K2Li4SbAs in Pmm2, #25, +2.25% biaxial strain in the (001) plane by DFT (r2SCAN) => energy at which optical absorption first reaches 10 per micrometre 2.478 eV, R(589 nm) 24.93 %, index of refraction n for 589 nm light 2.987, index of refraction n for 193 nm light 0.880, extinction coefficient k at 193 nm 1.474